First-principles data

According to r2SCAN, CsCl-type CoSc (remark: with most of the surface rearranged) has a Wulff shape elongation of 1, a Wulff shape flatness of 1, a weighted surface energy of the Wulff shape of 1.999 J m⁻², a formation energy of a 5 nm nanoparticle of -0.059 eV per atom and an equilibrium crystal shape (ECS) sphericity Ψ of 0.98.

At the HSE06 level, Ba3CrO5 (I4/mcm) shows a calculated direct band gap of 3.24 eV.

According to r2SCAN+rVV10, ScNb3(PO4)6 (R3) has a mean atomic volume of 14.2 Å3/atom.

According to PBEsol, Pt3Si2 (Cmcm, no. 63) has a magnetic moment per atom of 0.00 Bohr magnetons per atom.

According to r2SCAN+rVV10, SrMgAg2 (Pnma) has a magnetic moment per atom of 0.00 Bohr magnetons per atom.

According to r2SCAN, PtRh36Sn23 (R3, no. 146) has a ρ of 10.34 g/cm^3, a signed distance to the hull of all other phases (positive above) of 102 meV atom⁻¹, a cohesion energy of 4.92 eV per atom and a D(EF) of 0.39 per eV per atom.

At the r2SCAN, against HSE06's band edges level, the Se interstitial in O6Si2Sn (C2/c, no. 15) shows a donor ionization energy of 2.05 eV, an acceptor charge transition level referenced to the VBM of 4.40 eV and an energy separation between the deepest defect level and the nearest band edge of 2.53 eV.

At the r2SCANh level, Ag7Cd4CrS16Si4 (P1, no. 1) shows a calculated bandgap of 0.96 eV.

According to r2SCAN+rVV10, BiSbTe (P3m1, no. 156) has a magnetic moment per atom of 0.00 Bohr magnetons per atom.

According to r2SCAN+rVV10, Ag8Cu8IrSe32Sn7Zn8 (C2, no. 5) has a magnetic moment per atom of 0.00 Bohr magnetons per atom.

According to r2SCAN+U, CoNa3O3 (P-1, no. 2) has a shear modulus of 29 GPa and an elastic modulus (E) of 74 GPa.

At the r2SCAN level, CoIr2O24Sr7Ti6 (Cm, no. 8) (remark: the magnetic order is undecided) shows a largest site-resolved magnetic moment of 2.40 Bohr magnetons, a magnetisation μ0M of 0.02 T, a spin polarization ratio at the Fermi energy (absolute value) of 97 % and a FM stabilisation energy against the most favourable competing order of -11 meV per magnetic atom.

According to r2SCAN, an Al interstitial in ordered In0.75Al0.25N (Cm, no. 8) has a ΔV on adding one Al atom of 15.0 Å3 and a M_tot(host cell + one Al atom) − M_tot(host cell) of 0.00 Bohr magnetons.

According to HSE06, MgSO4 (Pnma) has a calculated direct band gap of 7.95 eV.

At the r2SCAN level, Al4Ge2IrSr (P4/mmm, no. 123) (no spin) shows a mean atomic volume of 19.0 Å3/atom.

According to r2SCAN, cristobalite-type BAsO4 (I-4) has a shear modulus of 47.1 GPa and an elastic modulus (E) of 111 GPa.